Computed values

According to r2SCAN, the (114) surface of ZrIn3 [I4/mmm] (remark: on (114), N next to Zr, H to In and Zr) has a r2SCAN dissociative adsorption energy of NH₃ (adjacent fragments) of -0.81 eV.
At the r2SCAN level, the (110) facet of Ag2 Al1 Sr2 [Immm, orthorhombic] (remark: on (110), N next to Sr, H to Ag) shows a r2SCAN dissociative adsorption energy of NH₃ (adjacent fragments) of -1.02 eV.